Simulation summary

## Σ3 twist (110) molybdenum grain boundary with interstice 1 occupied by C and interstice 2 by S
PET-MAD (a learned potential) results
segregation energy normalised per defect: -0.735 eV
excess volume Vex: 0.795 angstrom